First-principles data

Within DFT-r2SCAN, one added water molecule (whole or as two hydroxyls) in amorphous In-Zn oxide (In:Zn = 1:1) (at a site beside a void where it rests at charge 0 as two hydroxyls, with O bonded to Zn at 1.98 Å, Zn at 2.08 Å, In at 2.32 Å, and O bonded to Zn at 2.03 Å, Zn at 2.03 Å, In at 2.24 Å) (remark: a learned potential made the glass; not checked against measurements, and a related check on crystals missed; one site in one model; includes a lasting rearrangement of the glass) is found to have an energy as two hydroxyls less that as the whole molecule of -1.57 eV.
self-trapped holes (a peroxide at charge +2) in amorphous In-Ga-Zn oxide (In:Ga:Zn = 1:2:1) (on atoms within a few Å of an O site at the top of the valence band, originally bonded to Zn at 1.89 Å, Zn at 1.92 Å, Zn at 1.94 Å) was studied in HISS (remark: a learned potential made the glass; not checked against measurements, and a related check on crystals missed; one site in one model; includes a lasting rearrangement of the glass), where its transition level below conduction band (+2/0) equals 2.54 eV and its transition level above valence band (+2/0) equals 1.23 eV.
an unsupported (110) nanosheet comprising 8 cationic layers of m-HfO2 (P21/c) (with 1 HCl taken up on each face per 38 Å² cell) was studied in r²SCAN+rVV10 (remark: not checked against measurements), where its surface energy (mean of both faces, relative to the crystal and free HCl at 0 K) equals 0.8 J/m2, its energy relative to the bulk monoclinic (P21/c) phase and free HCl at 0 K equals 237.9 meV per cation and its energy change from the bare film (per HCl taken up, negative if favorable) equals -2.589 eV.
the reaction [HfF(H2O)7]³⁺ + F⁻ ⇌ [HfF2(H2O)6]²⁺ + H2O in aqueous solution was studied in r²SCAN-D4/SMD//B3LYP-D4 with 12 explicit outer waters (remark: the same calculation in ωB97M-V/SMD missed its lab check; the method's mean absolute error on like measurements is 1.9 log units), where its log10 of the binding constant at 25 °C equals 4.7.